amorphous Si2N2O, one N2 molecule, at one cell's bottleneck, in a ring of 7 Si, 5 N and 2 O atoms, centred 1.54 Å from the nearest atom of the undisturbed glass, closest contact N to O 2.27 Å; PBE0-D3(BJ) on r²SCAN+rVV10 geometries (remark: not checked against measurements; a learned potential made the glass; for the intact gas, which may also react with the glass); barrier to permeation (highest point of the easiest path through the glass, relative to the free gas): 4.44 eV; barrier to diffusion (highest point of the easiest path through the glass, relative to the lowest site): 3.86 eV
amorphous Zr2Al2O7, one H2 molecule, at one cell's bottleneck, in a ring of 2 Al, 3 Zr and 5 O atoms, centred 1.23 Å from the nearest atom of the undisturbed glass, closest contact H to O 1.71 Å; PBE0-D3(BJ) on r²SCAN+rVV10 geometries (remark: not checked against measurements; a learned potential made the glass; bonds of the glass change; for the intact gas, which may also react with the glass; one of the path's saddles is unconfirmed, so the barrier may be too low; a lower path may be missing); barrier to permeation (highest point of the easiest path through the glass, relative to the free gas): 2.03 eV; barrier to diffusion (highest point of the easiest path through the glass, relative to the lowest site): 1.76 eV
SiOₓ glass (x = 1.75, simulated as Si40O70), one triplet O2 molecule, at one cell's bottleneck, in a ring of 8 Si and 8 O atoms, centred 2.3 Å from the nearest atom of the undisturbed glass, closest contact O to O 2.65 Å; r²SCAN+rVV10 (remark: not checked against measurements; the glass is a bond-switching model; the search can miss sites where the gas takes an electron or reacts); barrier to permeation (highest point of the easiest path through the glass, relative to the free gas): 0.08 eV; barrier to diffusion (highest point of the easiest path through the glass, relative to the lowest site): 0.39 eV; zero-point correction to the barrier to permeation: 0.04 eV
amorphous MgAl2O4, one H2O molecule, at one cell's bottleneck, centred 1.09 Å from the nearest atom of the undisturbed glass, closest contact H to O 1.47 Å; r²SCAN on r²SCAN+rVV10 geometries (remark: not checked against measurements; a learned potential made the glass; bonds of the glass change; for the intact gas, which may also react with the glass; the gas reacts beyond the saddle); barrier to permeation (highest point of the easiest path through the glass, relative to the free gas): 2.62 eV; barrier to diffusion (highest point of the easiest path through the glass, relative to the lowest site): 2.67 eV
H-containing amorphous SiOCN (11 at.% H, simulated as Si40O40N18C10H14), one NO molecule, at one cell's bottleneck, in a ring of 8 Si, 2 C, 1 N and 5 O atoms, centred 1.96 Å from the nearest atom of the undisturbed glass, closest contact N to H 2.33 Å; r²SCAN+rVV10 (remark: not checked against measurements; the glass is a bond-switching model; the search can miss sites where the gas takes an electron or reacts); barrier to permeation (highest point of the easiest path through the glass, relative to the free gas): 0.74 eV; barrier to diffusion (highest point of the easiest path through the glass, relative to the lowest site): 1.12 eV; zero-point correction to the barrier to permeation: 0.05 eV
LaAlO3 in non-crystalline form, one Ne atom, at one cell's bottleneck, in a ring of 1 Al, 3 La and 4 O atoms, centred 1.43 Å from the nearest atom of the undisturbed glass, closest contact Ne to O 2.36 Å; rev-vdW-DF2 on r²SCAN+rVV10 geometries (remark: not checked against measurements; a learned potential made the glass; bonds of the glass change; the top is approximate, as no saddle converged); barrier to permeation (highest point of the easiest path through the glass, relative to the free gas): 2.33 eV; barrier to diffusion (highest point of the easiest path through the glass, relative to the lowest site): 2.03 eV
amorphous GeSe2, one HF molecule, at one cell's bottleneck, centred 2.07 Å from the nearest atom of the undisturbed glass, closest contact H to Se 2.05 Å; r²SCAN on r²SCAN+rVV10 geometries (remark: not checked against measurements; a learned potential made the glass; a lower path may be missing); barrier to permeation (highest point of the easiest path through the glass, relative to the free gas): 0.29 eV; barrier to diffusion (highest point of the easiest path through the glass, relative to the lowest site): 0.63 eV
TiSi2O6 in non-crystalline form, one He atom, at one cell's bottleneck, in a ring of 2 Ti, 4 Si and 6 O atoms, centred 2 Å from the nearest atom of the undisturbed glass, closest contact He to O 2.32 Å; PBE0-D3(BJ) on r²SCAN+rVV10 geometries (remark: not checked against measurements; a learned potential made the glass); barrier to permeation (highest point of the easiest path through the glass, relative to the free gas): 0.25 eV
amorphous Y2Si2O7, one Kr atom, at one cell's bottleneck, in a ring of 4 Y, 2 Si and 6 O atoms, centred 1.39 Å from the nearest atom of the undisturbed glass, closest contact Kr to O 2.71 Å; r²SCAN+rVV10 (remark: not checked against measurements; a learned potential made the glass; bonds of the glass change; a lower path may be missing); barrier to permeation (highest point of the easiest path through the glass, relative to the free gas): 4.77 eV; barrier to diffusion (highest point of the easiest path through the glass, relative to the lowest site): 3.91 eV; zero-point correction to the barrier to permeation: 0.02 eV
amorphous Ga2O3, one N2 molecule, at one cell's bottleneck, in a ring of 5 Ga and 5 O atoms, centred 1.44 Å from the nearest atom of the undisturbed glass, closest contact N to Ga 2.26 Å; r²SCAN on r²SCAN+rVV10 geometries (remark: not checked against measurements; a learned potential made the glass; bonds of the glass change; for the intact gas, which may also react with the glass; a lower path may be missing); barrier to permeation (highest point of the easiest path through the glass, relative to the free gas): 4.17 eV; barrier to diffusion (highest point of the easiest path through the glass, relative to the lowest site): 2.93 eV
SiOₓ glass (x = 1.5, simulated as Si44O66), one Ar atom, at one cell's bottleneck, in a ring of 7 Si and 5 O atoms, centred 1.96 Å from the nearest atom of the undisturbed glass, closest contact Ar to O 2.54 Å; PBE0-D3(BJ) on r²SCAN+rVV10 geometries (remark: not checked against measurements; the glass is a bond-switching model); barrier to permeation (highest point of the easiest path through the glass, relative to the free gas): 1.72 eV; barrier to diffusion (highest point of the easiest path through the glass, relative to the lowest site): 1.93 eV
amorphous MgSiO3, one He atom, at one cell's bottleneck, in a ring of 3 Mg, 3 Si and 6 O atoms, centred 1.73 Å from the nearest atom of the undisturbed glass, closest contact He to Mg 1.93 Å; rev-vdW-DF2 on r²SCAN+rVV10 geometries (remark: not checked against measurements; a learned potential made the glass); barrier to permeation (highest point of the easiest path through the glass, relative to the free gas): 1.23 eV; barrier to diffusion (highest point of the easiest path through the glass, relative to the lowest site): 1.18 eV
amorphous GeS2, one HF molecule, at one cell's bottleneck, centred 3.3 Å from the nearest atom of the undisturbed glass, closest contact H to S 2.70 Å; rev-vdW-DF2 on r²SCAN+rVV10 geometries (remark: not checked against measurements; a learned potential made the glass); barrier to permeation (highest point of the easiest path through the glass, relative to the free gas): -0.25 eV; barrier to diffusion (highest point of the easiest path through the glass, relative to the lowest site): 0.33 eV
ZnSnO3 in non-crystalline form, one H2 molecule, at the migration bottleneck of one glass model, centred 1.66 Å from the nearest atom before gas insertion, tightest contact 1.68 Å from guest H to host O; r²SCAN on r²SCAN+rVV10 geometries (remark: not checked against measurements; a learned potential made the glass; for the intact gas, which may also react with the glass; the gas reacts beyond the saddle; the energy may include a settling of the glass; a lower path may be missing); barrier to permeation (highest point of the easiest path through the glass, relative to the free gas): 1.95 eV
Sc2O3 in non-crystalline form, one Ne atom, at one cell's bottleneck, in a ring of 4 Sc and 4 O atoms, centred 1.92 Å from the nearest atom of the undisturbed glass, closest contact Ne to O 2.16 Å; r²SCAN+rVV10 (remark: not checked against measurements; a learned potential made the glass); barrier to permeation (highest point of the easiest path through the glass, relative to the free gas): 2.12 eV; barrier to diffusion (highest point of the easiest path through the glass, relative to the lowest site): 1.38 eV; zero-point correction to the barrier to permeation: 0.05 eV
amorphous GeO2, one H2 molecule, at one cell's bottleneck, in a ring of 7 Ge and 7 O atoms, centred 2.31 Å from the nearest atom of the undisturbed glass, closest contact H to O 2.49 Å; r²SCAN on r²SCAN+rVV10 geometries (remark: not checked against measurements; a learned potential made the glass; one of the path's saddles is unconfirmed, so the barrier may be too low); barrier to permeation (highest point of the easiest path through the glass, relative to the free gas): 0.22 eV; barrier to diffusion (highest point of the easiest path through the glass, relative to the lowest site): 0.26 eV
porous organosilicate glass (SiCOH) with two methyl groups to three Si (modelled as Si27C18O45H54), one NO molecule, at one cell's bottleneck, centred 2.87 Å from the nearest atom of the undisturbed glass, closest contact O to H 2.82 Å; r²SCAN+rVV10 (remark: not checked against measurements; the glass is a bond-switching model; the search can miss sites where the gas takes an electron or reacts; a lower path may be missing; the top is approximate, as no saddle converged); barrier to permeation (highest point of the easiest path through the glass, relative to the free gas): -0.15 eV; barrier to diffusion (highest point of the easiest path through the glass, relative to the lowest site): 0.09 eV; zero-point correction to the barrier to permeation: 0.01 eV
SnO2 in non-crystalline form, one H2O molecule; r²SCAN on r²SCAN+rVV10 geometries (remark: not checked against measurements; a learned potential made the glass; for the intact gas, which may also react with the glass; may be too low, as a cell with no path isn't counted; in some cells the barrier is only a lower bound for its path); barrier to permeation (highest point of the easiest path through the glass, relative to the free gas, median from one cell): 2.80 eV; barrier to diffusion (highest point of the easiest path through the glass, relative to the lowest site, median from one cell): 3.22 eV
CaMgSi2O6 in non-crystalline form, one Ar atom, at one cell's bottleneck, in a ring of 1 Ca, 2 Mg, 3 Si and 6 O atoms, centred 1.97 Å from the nearest atom of the undisturbed glass, closest contact Ar to O 2.52 Å; r²SCAN on r²SCAN+rVV10 geometries (remark: not checked against measurements; a learned potential made the glass; bonds of the glass change); barrier to permeation (highest point of the easiest path through the glass, relative to the free gas): 2.66 eV; barrier to diffusion (highest point of the easiest path through the glass, relative to the lowest site): 2.61 eV
amorphous In2O3, one H2 molecule, at one cell's bottleneck, in a ring of 4 In and 4 O atoms, centred 1.81 Å from the nearest atom of the undisturbed glass, closest contact H to O 1.89 Å; r²SCAN on r²SCAN+rVV10 geometries (remark: not checked against measurements; a learned potential made the glass; bonds of the glass change; for the intact gas, which may also react with the glass); barrier to permeation (highest point of the easiest path through the glass, relative to the free gas): 1.71 eV; barrier to diffusion (highest point of the easiest path through the glass, relative to the lowest site): 1.00 eV
Si52N56H16 supercell representing Si-rich amorphous SiN:H with 13 at% H, one H2 molecule, at one cell's bottleneck, in a ring of 7 Si and 5 N atoms, centred 1.3 Å from the nearest atom of the undisturbed glass, closest contact H to H 1.54 Å; PBE0-D3(BJ) on r²SCAN+rVV10 geometries (remark: not checked against measurements; the glass is a bond-switching model); barrier to permeation (highest point of the easiest path through the glass, relative to the free gas): 2.40 eV; barrier to diffusion (highest point of the easiest path through the glass, relative to the lowest site): 2.59 eV
TiO2 in non-crystalline form, one N2 molecule, at one cell's bottleneck, in a ring of 6 Ti and 6 O atoms, centred 1.52 Å from the nearest atom of the undisturbed glass, closest contact N to Ti 2.09 Å; r²SCAN+rVV10 (remark: not checked against measurements; a learned potential made the glass; bonds of the glass change; one of the path's saddles is unconfirmed, so the barrier may be too low; a lower path may be missing); barrier to permeation (highest point of the easiest path through the glass, relative to the free gas): 3.95 eV; barrier to diffusion (highest point of the easiest path through the glass, relative to the lowest site): 2.73 eV; zero-point correction to the barrier to permeation: 0.09 eV
As2Se3 in non-crystalline form, one CO2 molecule, at the migration bottleneck of one glass model, centred 1.46 Å from the nearest atom before gas insertion, tightest contact 2.87 Å from guest C to host Se; rev-vdW-DF2 on r²SCAN+rVV10 geometries (remark: not checked against measurements; a learned potential made the glass; a lower path may be missing; the top is approximate, as no saddle converged); barrier to permeation (highest point of the easiest path through the glass, relative to the free gas): 0.84 eV; barrier to diffusion (highest point of the easiest path through the glass, relative to the lowest site): 1.03 eV
Hf2Si2O5N2 in non-crystalline form, one triplet O2 molecule, at the migration bottleneck of one glass model, centred 1.77 Å from the nearest atom before gas insertion, tightest contact 2.32 Å from guest O to host O; PBE0-D3(BJ) on r²SCAN+rVV10 geometries (remark: not checked against measurements; a learned potential made the glass; bonds of the glass change; the search can miss sites where the gas takes an electron or reacts; for the intact gas, which may also react with the glass; what the saddle joins is unconfirmed; the top is approximate, as no saddle converged); barrier to permeation (highest point of the easiest path through the glass, relative to the free gas): 2.97 eV; barrier to diffusion (highest point of the easiest path through the glass, relative to the lowest site): 2.90 eV
a-Si:H with 10 at.% H (H12Si108 model), one Ar atom, at one cell's bottleneck, in a ring of 11 Si atoms, centred 2.18 Å from the nearest atom of the undisturbed glass, closest contact Ar to Si 2.61 Å; rev-vdW-DF2 on r²SCAN+rVV10 geometries (remark: not checked against measurements; a learned potential made the glass); barrier to permeation (highest point of the easiest path through the glass, relative to the free gas): 4.86 eV; barrier to diffusion (highest point of the easiest path through the glass, relative to the lowest site): 4.75 eV
La2Si2O7 in non-crystalline form, one Kr atom, at one cell's bottleneck, in a ring of 5 La and 5 O atoms, centred 1.63 Å from the nearest atom of the undisturbed glass, closest contact Kr to O 2.67 Å; rev-vdW-DF2 on r²SCAN+rVV10 geometries (remark: not checked against measurements; a learned potential made the glass; bonds of the glass change; a lower path may be missing; the top is approximate, as no saddle converged); barrier to permeation (highest point of the easiest path through the glass, relative to the free gas): 3.42 eV; barrier to diffusion (highest point of the easiest path through the glass, relative to the lowest site): 3.34 eV